According to r²SCAN+rVV10, the ligand transfer Cl* + CF3COOH → CF3COO* + HCl, which hands CF3COO to a top Ni atom (originally bonded to 5 Cl) on NiCl2 (10-14) surface (1.44 nm² slab cell) (remark: this method missed its lab check on barriers; a lower path may exist) has an activation energy Ea, referenced to the adsorbed state of 1.00 eV, an energy of the TS referenced to the separated reactants of 0.02 eV, a reverse barrier from the adsorbed products of 0.06 eV and an overall barrier including desorption (largest rise from any state to a later one) of 1.50 eV.
According to r²SCAN+rVV10, a substrate-free HfO2 film 10 cation layers thick, cut parallel to the (112) plane of the tetragonal P42/nmc crystal (3.6 x 3.6 x 5.2 Å reference cell for hkl, uncovered surfaces) (remark: not checked against measurements; the film left that phase as it relaxed, and what it became depends on the search) has a surface excess energy per unit area relative to the parent crystal, averaged over both sides of 1.718 J m-2, an energy above the bulk monoclinic (P21/c) polymorph of 517.6 meV per cation and a size of the vacuum-level shift from one face to the other of 0.01 eV.
At the rev-vdW-DF2 level, Al(CH3CH(CH2)CH3)(hfac) adsorbed on Al-terminated θ-CuAl2(001) (hfac: hexafluoroacetylacetonate) shows a maximum O-C bond length within the adsorbate of 1.47 Å and a maximum C-F bond length within the adsorbate of 1.36 Å.
According to ωB97M-V//r²SCAN+rVV10, Si(100)-(2×1) with one OH and one H on each dimer (OH all on the same side of the row) and adsorbed HCOOH (coverage 0.85 per nm², reacted: 1 of its O on 1 Si, its C on 1 Si, inserted into a surface bond, and in the surface 1 Si-Si bond opened) (remark: not checked against measurements; other products may be lower) has a reactive adsorption energy from the gas (negative if exothermic) of -1.19 eV.
According to r²SCAN+rVV10, a shorted capacitor of tetragonal (P42/nmc) HfO2 (100) between Ti-ended TiN(111) electrodes (8 cation planes thick, clamped to the polar phase's lattice, pseudocubic indices, fourfold axis in the plane along the polar phase's long axis, rock-salt TiN strained to fit the film, abrupt single-domain model, at the wider of its two interfaces) (remark: not checked against measurements) has an interlayer spacing between the last cation layer of the film and the first electrode layer of 2.64 Å, an electrode rumpling (first atomic layer) of 0.25 Å, a net Bader charge on the half of the electrode adjacent to the interface of 6.05 e/nm², an average atoms-in-molecules (AIM) charge q(O) of the film's outermost oxygen of -1.41 e and a largest outward offset of the film's O from its terminal cation layer of 1.50 Å.
According to r²SCAN on HSE06 geometries, Mn on Ga's site in β-Ga2O3 in C2/m (charge 0, spin 2, on the Ga site with 6 O at a mean 2.00 Å, about C1 symmetry) has a total spin population on the Ga atoms of 0.04 electrons, a total spin population on the Mn atoms of 3.73 electrons and a total spin population on the O atoms of 0.23 electrons.
At the RPBE level, N interstitial at the asymmetric Σ75 (3 -4 0)/(2 -11 10) grain boundary in fcc Cu (misorientation 52.2°) (MLFF-screened site, rank 3 out of 90 counting from the most stable, areal solute concentration 1.04 atoms/nm²) (remark: not checked against measurements; may depend on the cell's size) shows an impurity segregation energy from the most stable site in the copper bulk (negative if the impurity is bound) of -0.49 eV.
At the HSE06 on r²SCAN geometries level, an In atom (bonded to 5 O; 2.57 Å from the defect) at interstitial H (charge +1; as a hydroxyl; nearest metals Zn at 2.3 Å, In at 2.6 Å, In at 2.7 Å, In at 2.8 Å and In at 2.9 Å) in amorphous In-Ga-Zn oxide (In:Ga:Zn = 5:1:3) (remark: such values missed their lab check, which had only other elements; a learned potential made the glass) shows a nuclear quadrupole interaction constant C_Q(¹¹⁵In) of -86 MHz.
According to r²SCAN on r²SCAN+rVV10 geometries, a surface Ir atom (bonded to 9 Ir, and to Zn of the adsorbate; level with the adsorbate-free surface's top heavy atom; one of 3 alike) beside the adsorbed product of the step ZnEt* → Zn* + Et* (earlier: ZnEt2 dissociates at its bond to Et) on uncovered (111) face of iridium (areal coverage of 0.98 per square nanometer) (remark: the product may have lower forms) has a Bader effective charge of iridium in the ground state of -0.17 e, a final-state Bader charge of Ir, including the core-hole charge of -0.32 e and a highest minus lowest initial-state Ir 4f7/2 core-level shift (CLS) among like atoms of 0.05 eV.
At the rev-vdW-DF2 level, the band of the O-H stretch of weakly hydrogen-bonded OH bonded to Hf and Si (one mode per cell) at the reacting site after the step O-HfCl3* + H2S → O-HfCl2(SH)* + HCl (earlier: HfCl4 binds at O-H and loses Cl as HCl) on α-cristobalite SiO2(101) with a single-silanol density of 4.9 nm⁻² (1.6 nm² per periodic cell) (remark: not checked against measurements; the product may have lower forms) shows an IR intensity per cell from the dynamic dipole normal to the surface of 0.0 km/mol.
According to DFT-HSE06, ZrO2 (polar orthorhombic, No. 29) doped with La and Mo on 6.25% and 3.12% of the cation sites respectively (zero stress, one Zr29La2MoO64 special quasirandom structure (SQS)) has a tr(ε^S)/3 (static, relative) of 27.8, a static dielectric constant for E ∥ a (long axis), clamped cell of 22.6, a clamped static relative permittivity along b of 30.3 and a static dielectric constant along the polar c axis at fixed strain of 30.6.
At the DFT (LDA) level, wurtzite-structure AlN with an overall cation-site In fraction of 8.33% and the dopants filling adjacent cation layers along c in turn (Al44In4N48 cell at zero stress, uniform ferroelectric switching through the h-BN-like structure) (remark: the same calculation in r2SCAN+rVV10 missed its lab check; real films switch at far lower fields) shows an intrinsic switching field from the maximum slope of the energy path, forward of 31.0 MV/cm and a theoretical intrinsic coercivity from the steepest slope of the polarization-reversal path, backward of 31.0 MV/cm.
At the PBE0-D3(BJ)//ωB97X-D3(BJ) level, the gas-phase dissociative ionization e⁻ + AlH2(OEt) → AlH(OEt)⁺ + H + 2 e⁻ (remark: not checked against measurements) shows a minimum energy thermochemically required for the reaction at 0 K of 10.23 eV.
At the optB88-vdW//rev-vdW-DF2 level, cyclo[CCHCHCHCH] adsorbed on Ru(0001) (remark: the same calculation in rev-vdW-DF2 missed its lab check) shows a formation energy relative to CH4(g) and H2(g) of 4.64 eV.
According to r²SCAN+rVV10, a C atom (in C8H23N4Zr; bonded to H and N, and to 3 W of the surface) of reacted Zr(NMe2)4 (split into C8H23N4Zr (on W) and H (on W)) on uncovered (110) face of tungsten (areal coverage of 0.88 per square nanometer) (remark: other products may be lower) has a C–H bond length of 1.10 Å, a C–N bond length of 1.47 Å, a distance from C to the nearest surface W atom of 2.16 Å, a maximum bond length r_max(C–W_surf) of 2.46 Å and a z coordinate relative to the highest non-hydrogen atom of the slab without adsorbate of 1.6 Å.
At the LAK on r²SCAN geometries level, an O atom (bonded to 1 Ga and 3 Zn; 2.98 Å from the defect) at an O vacancy (charge +2; the missing O was bonded to 1 In, 1 Ga and 2 Zn; nearest metals Zn at 1.9 Å, Ga at 2.1 Å, Zn at 2.5 Å, In at 3.0 Å and Ga at 3.1 Å) in amorphous InGaZnO4 (remark: such values missed their lab check; a learned potential made the glass) shows a ¹⁷O quadrupole coupling constant (C_Q) of 2.15 MHz.
According to DFT-r2SCAN, an O atom (bonded to 1 Ga and 2 Zn; 3.43 Å from the defect) at interstitial H (charge -1; as a hydroxyl; nearest metals Zn at 2.5 Å, Zn at 2.5 Å, Zn at 2.6 Å, Zn at 2.8 Å and Zn at 3.0 Å) in amorphous indium gallium zinc oxide with an atomic ratio of In:Ga:Zn = 1:3:6 (remark: such values missed their lab check; a learned potential made the glass; it may ionize in a larger cell; metals trap two of the electrons, and in HSE06 such forms are almost never as stable as charge +1) has a ¹⁷O quadrupole coupling constant (C_Q) of 5.58 MHz and a ηQ of 0.20.
At the HSE06 on r²SCAN geometries level, an O atom (bonded to 2 In and 1 Ga; 2.56 Å from the defect) at interstitial H (charge -1; as a hydroxyl; nearest metals Ga at 2.5 Å, In at 2.6 Å, In at 2.8 Å, In at 2.9 Å and In at 3.0 Å) in amorphous In-Ga mixed oxide with a molar In-to-Ga ratio of 1:1 (remark: such values missed their lab check; a learned potential made the glass; metals trap two of the electrons, and in HSE06 such forms are almost never as stable as charge +1; includes a lasting rearrangement of the glass) shows a ¹⁷O quadrupole coupling constant (C_Q) of 6.26 MHz.
At the PBEsol ΔSCF on r²SCAN+rVV10 geometries level, a surface N atom (bonded to 3 Al, and to C of the adsorbate; level with the adsorbate-free surface's top heavy atom) beside intact adsorbed acetic acid on pristine AlN (10-10) facet (areal coverage of 1.08 per square nanometer) (remark: its lab check passed, but had no case like this; at best metastable, as a reacted form is lower) shows a BE(N 1s) relative to E_vac of the surface prior to adsorption (single-line experimental calibration) of 401.78 eV and a N 1s chemical shift referenced to the substrate's own N 1s line of 0.43 eV.
According to DFT-HSE06, a F_O center in rutile (TiO2) (charge 0, spin 1/2, about Cs symmetry, nucleus: O with 3 Ti at 1.88 to 1.98 Å, 1.98 Å from the atom with the most spin) (remark: the sign means little, as η is near 1) has an e²qQ/h for ¹⁷O of 1.22 MHz and a quadrupolar asymmetry parameter ηQ of 0.91.
According to a mean-field microkinetic model on RPBE//rev-vdW-DF2 (worse than guessing on published processes), thermal atomic layer deposition of Mo on Mo(110) from Mo(CH2CHCHCH2)3 and O3, with Mo(CH2CHCHCH2)3 dosed first (doses: 10 Pa for 2 s then 100 Pa for 10 s, with 5 s purges) (remark: this model missed its lab check; depends on steps whose barriers are unknown; the precursor already loosens a ligand as it lands; the model has no sink for the precursor's carbon, so any that stays limits growth; saturation is unsure, as dense layers rebuild the surface; no growth of Mo, with solid Mo4O11 favoured; that may be false, as this functional puts deposition too far uphill) has a net growth per cycle of molybdenum at a deposition temperature of 100 °C of 0.00 atoms/nm² and a net growth per cycle of molybdenum at a deposition temperature of 200 °C of 0.00 atoms/nm².
According to r²SCAN with HSE06 band edges + a polaron self-interaction correction, a Zn_Y center in YAG (Y3Al5O12) in Ia-3d (remark: this method missed its lab check on levels) has an E_ZPL (electron capture, initial charge 0) of 4.55 eV, a reorganization energy for electron capture by the q = 0 defect of 1.28 eV, an avg. phonon energy (e⁻ capture at q = 0) of 65 meV, a HR factor S, lower limit (e⁻ capture, charge state 0) of 19.6, a classical electron capture barrier for charge state 0 of 2.10 eV and a PL band width W(300 K) for electron capture by the 0 state of 0.74 eV.
At the rev-vdW-DF2 level, CCHCHCO* → CHCHC* + CO* on Ni(111) (remark: not checked against measurements) shows a reaction energy at infinite separation of the adsorbed species of -0.67 eV.
According to LAK on r²SCAN geometries, an O atom (bonded to 3 In and 1 Ga at 1.91 to 2.29 Å) in amorphous In-Ga oxide (In:Ga = 3:1) (defect-free, quenched sample 4) (remark: such values missed their lab check; a learned potential made the glass; the sign means little, as η is near 1) has a ¹⁷O quadrupole coupling constant (C_Q) of -1.73 MHz.